Within SCAN0, tetragonal rubidium hydrosulfide (I4/m) (on the lattice of CsHS) is found to have a calculated smallest direct gap of 5.060 eV.
KPN2 (Fd-3m) was studied in HSE06, where its calculated smallest direct gap equals 3.877 eV.
Ga3BiSe4Te2 (Cm) (on the lattice of BiSb3Se4Te2) was studied in optB88-vdW (remark: doubtful: the gap is so narrow that the bands may be crossed or inverted), where its calculated smallest direct gap equals 0.212 eV.
tetragonal As2CuGa3Te2 (P-4m2) was studied in HSE06, where its calculated smallest direct gap equals 0.953 eV.